| Crystal | Space group | Case | Functional | Remark | Result | expt. |
|---|---|---|---|---|---|---|
| KNa$_2$PO$_4$ | Pna2$_1$ | - | r2SCAN | - | energy relative to the most stable decomposition products -5 meV atom⁻¹ | - |
| GePS | Pnma | temperature: 300 | HSE06 | - | largest principal value of the lattice thermal conductivity tensor at 300 K (HSE06, phonon BTE) 24.57 W/(m·K); mean phonon thermal conductivity κ$_{ph}$ at 300 K for isotopically pure material (Boltzmann transport, HSE06) 11.89 W/(m·K); 4ph share of the total scattering rate of heat-carrying phonons at 300 K (HSE06 phonon BTE) 9.4 %; phonon mean free path at which the normalized cumulative κ$_L$ reaches 0.5 (BTE with HSE06, T = 300 K) 56.2 nm; a-axis lattice thermal conductivity at 300 K (BTE, HSE06) 2.84 W/(m·K); lattice contribution to the thermal conductivity along b at 300 K (Boltzmann transport, HSE06 hybrid functional) 24.57 W/(m·K) | - |
| Si$_8$BC$_8$P | P3m1 | - | r2SCAN+rVV10 | - | r2SCAN Boltzmann-transport lattice thermal conductivity κ$_l$ along the best-conducting direction at 300 K 377.58 W/(m·K) | - |
| La$_2$AlBr$_3$ | P-3m1 | - | r2SCAN, from the Fermi surface | - | ⟨ω$_p$⟩ 2.11 eV | - |
| LiCd$_2$ | Immm | - | r2SCAN | - | formation energy from the elements -0.21 eV/atom | - |
| Nb$_2$In$_7$N(0001) | R-3m | - | PBEsol | - | γ$_{surf}$ 0.37 J m-2 | - |
| Y4Ni3ZrO14 | R-3m | temperature: 300, grain: 50, mass of: Y, mass: 44.0 | Boltzmann equation in PET-MAD, on a structure that the potential relaxed and DFT didn't, with Y's mass set to 44 | - | orientationally averaged lattice thermal conductivity κ$_{lat}$ with boundary scattering in 50 nm grains and one element's mass modified (ML potential, BTE, T = 300 K) 2.74 W/(m·K) | - |
| Li$_4$TaNb$_3$O$_{12}$ | R3 | - | HSE06 | - | total magnetic moment per atom 0.00 Bohr magnetons per atom | - |
| Sr8Al4TaNb3O24 | Pm-3m | - | HSE06 | - | formation energy from the elements -3.12 eV/atom | - |
| TlAlO$_3$(001) | Pnma | - | r2SCAN | - | γ$_{surf}$ 1.27 J m-2 | - |
| LaZr$_6$Ni$_7$In$_3$Bi$_4$ | R3 | - | r2SCAN | - | shear modulus of elasticity 64 GPa; Young modulus 161 GPa | - |
| Pb$_2$S$_5$ | C2 | - | HSE06 | - | calculated direct gap E$_g$^dir 1.85 eV | - |
| Ti$_2$MnNi$_3$Sb$_3$ | Amm2 | - | r2SCAN | - | V/N 16.3 Å³ per atom | - |
| HfS$_3$ | P2$_1$/m | - | r2SCAN+rVV10, without spin-orbit coupling, over all directions | - | electron band mass 0.66 mₑ | - |
| In$_3$SbTe$_2$ | Immm | - | r2SCAN+rVV10 | - | signed spin polarisation of the current (majority +, minority −) 0.00 %; square root of the Fermi-surface average of v_F² 11.66 10⁵ m/s; minimum plasma frequency over all directions 5.45 eV; bulk resistivity times mean free path, ρ$_{0λ}$ 17.3 10⁻¹⁶ Ω m²; ρλ along the best axis 14.8 10⁻¹⁶ Ω m²; ρλ along the worst axis 19.7 10⁻¹⁶ Ω m² | - |
| KBa$_3$Hf$_2$Nb$_2$O$_{12}$(210) | P-4m2 | - | r2SCAN+rVV10 | - | γ$_{surf}$ 1.61 J m-2 | - |
| HgCdZn2S4 | I-42m | bands: hse06, direction: fastest, kelvin: 300, field: 100, length: 50 | ensemble Monte Carlo (on r2SCAN's valleys corrected by HSE06) | - | average electron velocity over the first 50 nm at 100 kV/cm 2.47 10⁷ cm/s; Monte Carlo electron mobility along the field 490 cm²/(V s) | - |
| TaNbZn$_4$Ga$_2$ | P4/mmm | - | r2SCAN | - | total magnetic moment per atom 0.00 Bohr magnetons per atom | - |
| Mg$_3$TeO$_6$ | R-3 | wavelength: 193, thickness: 1200, diameter: 40, bias: 3, gap: HSE06, bands: semilocal | a photodiode's simulation (drift-diffusion, with HSE06's gap and AMSET on r2SCAN's bands) | - | QE at 193 nm 100 %; photodiode saturation current density 1683.5 A/cm² | - |
| AgCd$_3$ | Fm-3m | - | r2SCAN, from the Fermi surface | - | ⟨ω$_p$⟩ 8.43 eV | - |
| pyrochlore Y$_2$Ti$_2$O$_7$(111) | Fd-3m | - | r2SCAN | may be polar | γ$_{surf}$ 1.45 J m-2 | - |
| La6TiRu2N9 | Immm | (031) surface | r2SCAN | - | γ$_{surf}$ 1.34 J m-2 | - |
| RbGdTi$_2$O$_6$ | Cmc2$_1$ | - | HSE06 | - | calculated band gap 4.13 eV | - |
| Be$_3$SiAs$_2$Te$_2$ | I-42d | - | r2SCAN+rVV10 | - | r2SCAN Boltzmann-transport lattice thermal conductivity κ$_l$ along the best-conducting direction at 300 K 27.23 W/(m·K) | - |
| Lu5BiPtSn5O21 | P-3m1 | - | r2SCAN | - | bulk modulus 193 GPa | - |
| Ti2GaB2 | P-6m2 | (11-20) surface | r2SCAN | - | γ$_{surf}$ 2.50 J m-2 | - |
| zinc-blende MgSe | F-43m | - | r2SCAN+rVV10 | - | theoretical density 3.30 g/cc; energy of cohesion 3.71 eV/atom | MgSe (phase not stated): cohesive energy = 662 kJ/mol, or 3.43 eV per atom (heats of formation); MgSe (rock salt, Fm-3m): density = 4.21 g/cm³ |
| Na$_3$MgAs | P4/nmm | spin-orbit: if heavy | r2SCAN | - | lowest principal value of ρ$_e$-ph at 300 K from r2SCAN with any correction for spin-orbit interaction 9.15 μΩ cm; maximum-to-minimum directional resistivity ratio from r2SCAN with any spin-orbit coupling correction 15.94; ρ$_{ph}$(77 K) from Ziman's formula (r2SCAN, with any SOC correction) 2.63 μΩ cm; phonon-limited TCR at 300 K (r2SCAN, including any SOC correction) 0.348 % per K; Drude relaxation time at 300 K (r2SCAN, with any spin-orbit correction) 36.8 fs; unscreened plasma frequency ω$_p$ from the r²SCAN functional 3.16 eV | - |
| IrGe | Pnma | - | r2SCAN | - | theoretical density 14.07 g/cc; energy relative to the most stable decomposition products -15 meV atom⁻¹; energy of cohesion 5.84 eV/atom; density of states at the Fermi energy 0.52 per eV per atom | - |
| orthorhombic InS | - | - | r2SCAN+rVV10 | - | formation energy from the elements -0.71 eV/atom | formation enthalpy = -140.6 kJ/mol, or -0.7286 eV/atom (298 K) |
| FePdPtTiO$_6$ | Cccm | - | r2SCAN+U | - | formation energy from the elements -1.60 eV/atom | - |
| FeCo$_6$Ni | Fm-3m | - | r2SCAN | - | theoretical density 8.91 g/cc; energy relative to the most stable decomposition products 66 meV atom⁻¹; energy of cohesion 4.71 eV/atom; density of states at the Fermi energy 0.61 per eV per atom | - |